Calculated properties

Crystal  Case  Functional  Remark  Stable charge across the gap of amorphous InGaZnO4 [e]
aluminum substituting for gallium near the interface of amorphous SiO2 on amorphous InGaZnO4, model 2  4.1 Å into the amorphous InGaZnO4 from interface 1  TASK  one site in one model; shallow levels aren't counted  0.00